formula; case; functional; nearest-neighbor Cu–O distance [Å]; distance between Cu and its 2nd closest neighboring O atom [Å]; interatomic distance r(Cu–O) to the 3rd closest O atom [Å]; distance between Cu and its 4th closest O neighbour [Å]; distance between Cu and its 5th closest O neighbour [Å]; distance between Cu and its 6th closest O neighbour [Å]
baddeleyite-type HfO2; copper at an interstitial site (Cu_i), charge state +1; HSE06; 1.92; 1.97; 2.00; 2.41; 2.47; 2.51